Calculated properties

[PBEsol on HSE06 geometries] wurtzite GaN [P63mc], Cd on Ga's site, charge 0, spin 1/2, about Cs symmetry, nucleus: N with 3 Ga at 1.94 to 1.95 Å and 1 Cd at 2.26 Å, with the most spin: ¹⁴N Fermi contact hyperfine constant = 7.83 MHz, dipolar hyperfine coupling T of ¹⁴N (A∥ = A_iso + 2T) = 12.2 MHz, ¹⁴N quadrupole coupling constant e²qQ/h = 1.12 MHz, spin-up minus spin-down electron count in the atom's Voronoi cell = 0.258 electrons
[CCSD(T)//ωB97X-D3(BJ)] exchange reaction Ti(CH₃)₂Br₂(g) + Al(CH₃)₃(g) → Ti(CH₃)₃Br(g) + Al(CH₃)₂Br(g) (remark: not checked against measurements): ΔH of reaction at 298 K = 23.9 kJ mol⁻¹
[r2SCAN on HSE06 geometries] monoclinic zirconium dioxide [P2₁/c, no. 14], vanadium dopant on a Zr site, charge -2, spin 3/2, about C1 symmetry, nucleus: O with 3 Zr at 2.11 to 2.21 Å and 1 V at 2.21 Å, 2.21 Å from the atom with the most spin: nuclear quadrupole coupling constant of ¹⁷O = -0.98 MHz, spin-up minus spin-down electron count in the atom's Voronoi cell = 0.031 electrons
[RPBE] Co diffusion along the Σ13 (431)[-111] symmetric tilt grain boundary in fcc Cu (remark: the same calculation in r2SCAN missed its lab check): diffusion barrier of the Co_CuV_Cu pair along [1̄11] = 1.09 eV, diffusion barrier of the Co_CuV_Cu pair along [25̄7] = 1.09 eV
[harmonic transition-state theory on rev-vdW-DF2] reaction Ru(cymene)(tmm)* → Ru(cyclo[C(C(CH3)2)CHCHC(CH3)CHCH])(tmm)* + H* on Ru(0001) precovered with 7.5 CO per nm², 1.59 nm² cell, cymene: p-cymene, tmm: trimethylenemethane (remark: this method missed its lab check on clean surfaces' barriers; the barrier may be far too high, as the path may not begin at the reactant's lowest pose; may be too fast, as any rise to the separated fragments isn't counted): log10 of the rate constant of the forward reaction in s⁻¹ at 200 °C = 4.7, log10 of the rate constant of the forward reaction in s⁻¹ at 300 °C = 6.1, log10 of the rate constant of the forward reaction in s⁻¹ at 400 °C = 7.1
[r2SCAN+rVV10] initially clean m-WO₃(001) after O → 2 Cl exchange at 5.5 O sites per nm², surface unit cell of 1.08 nm² (remark: a rebuilt layer, which a real surface needn't reach; from a provisional projection): average ICOHP of the Cl-W bonds for added Cl coordinated to 1 W = -5.15 eV, mean ICOBI per Cl–W bond, added Cl with 1 W neighbours = 0.89
[r2SCAN meta-GGA] Ni-for-Mo substitution at the CSL interface of tetragonal MoSi₂(110) and TiN(111) (Ti-terminated), 1 solute per 0.71 nm², 4:9 surface unit cell match, twist angle 0.1°, TiN strain 0.9% and 0.6% (remark: this method missed its lab check; an idealized interface, with no sites tried inside the TiN; the conductor would break within itself first): Rice-Wang strengthening energy per solute atom (positive = strengthening, negative = embrittling), solute remaining on the MoSi₂ surface = -0.58 eV, change in ideal work of separation per unit area on solute segregation, solute remaining on the MoSi₂ surface = -0.13 J m⁻²
[RPBE ΔSCF on r2SCAN+rVV10 geometries] pristine Rh(111), C atom (in C2H5N; bonded to 3 H and N) of the adsorbed product of the step NMe2* → MeN=CH2* + H* (earlier: NMe2 is adsorbed alone), surface coverage 1.01 nm⁻² (remark: its lab check passed, but had no case like this; the product may have lower forms): C 1s core-level binding energy relative to EF (calibrated against one experimental peak) = 285.02 eV